Computed values

Pt2AgTe3 (space group P-3m1), neutral Te-on-Pt antisite (next to 2 Ag and 4 Te), 36-atom cell, from the pure elements by r²SCAN-L (remark: doubtful: it includes the strain energy of another functional's geometry) -> ΔEf 1.39 eV
SrMgRh4 (space group #216), neutral oxygen interstitial (O_i), 24-atom cell, chemical potentials of the pure elements by LDA (remark: doubtful: it includes the strain energy of another functional's geometry) -> ΔEf -2.55 eV
TaRhCu4 (space group #216), neutral hydrogen interstitial (H_i), 24-atom cell, chemical potentials of the pure elements by rev-vdW-DF2 (remark: doubtful: it includes the strain energy of another functional's geometry) -> ΔEf 0.45 eV
Ge6SSe4Te (space group P3m1), neutral S-on-Se antisite (site 2 of 4), 36-atom cell, from the pure elements by SevenNet-l3i5 (machine-learned potential) -> ΔEf 0.04 eV
Ga2Al2N3As (space group #8), neutral aluminum-on-gallium antisite (Al_Ga) (site 4 of 4), 32-atom cell, chemical potentials of the pure elements by vdW-DF2 (remark: doubtful: it includes the strain energy of another functional's geometry) -> ΔEf -1.88 eV
cubic potassium bismuthide, neutral copper interstitial (Cu_i), supercell of 32 atoms, under potassium-rich conditions by AM05 (remark: doubtful: it includes the strain energy of another functional's geometry) -> ΔEf 2.04 eV
La2YGaN (space group #123), neutral nitrogen vacancy (V_N), 30-atom cell, chemical potentials of the pure elements by r2SCAN -> ΔEf 4.41 eV
ordered Hf2.5Zr0.5C2N (space group #156), neutral carbon-on-nitrogen antisite (C_N) (site 1 of 2), 48-atom cell, chemical potentials of the pure elements by PET-MAD-S 1.6 (machine-learned potential) -> ΔEf 1.74 eV
ordered Mg0.4Zn0.6S (space group #44), neutral zinc vacancy (V_Zn) (site 2 of 2), 30-atom cell, chemical potentials of the pure elements by MACE-MPA-0 (machine-learned potential) -> ΔEf 3.99 eV
indium bismuthide (InBi) (space group #87), neutral indium-on-bismuth antisite (In_Bi), supercell of 24 atoms, under indium-rich conditions by r2SCAN (remark: doubtful) -> ΔEf 0.12 eV
barium gallate (BaGa2O4) (space group #40), neutral gallium vacancy (V_Ga), 42-atom cell, chemical potentials of the pure elements by r²SCAN+rVV10 (remark: doubtful: it includes the strain energy of another functional's geometry) -> ΔEf 8.78 eV
Ga7P4AsSb2 (space group #8), neutral arsenic-on-antimony antisite (As_Sb) (site 2 of 2), 28-atom cell, chemical potentials of the pure elements by WC (remark: doubtful: it includes the strain energy of another functional's geometry) -> ΔEf -0.52 eV
Al3B3P4As2 (space group #156), neutral boron vacancy (V_B) (next to 4 P), 48-atom cell, chemical potentials of the pure elements by PET-OMat-S+D3(BJ) (machine-learned potential) -> ΔEf 2.03 eV
KTlTeSe4 (space group #8), neutral tellurium-on-selenium antisite (Te_Se) (site 2 of 2), 28-atom cell, chemical potentials of the pure elements by optB88-vdW (remark: doubtful: it includes the strain energy of another functional's geometry) -> ΔEf 0.20 eV
SnSi11 (space group #157), neutral oxygen interstitial (O_i), supercell of 36 atoms, under silicon-rich conditions by HSE06 (remark: doubtful: it includes the strain energy of another functional's geometry) -> ΔEf -2.67 eV
Ba2La2Co4O11 (space group #47), neutral cobalt vacancy (V_Co) (6-fold site), 38-atom cell, chemical potentials of the pure elements by r2SCAN (remark: doubtful) -> ΔEf 2.39 eV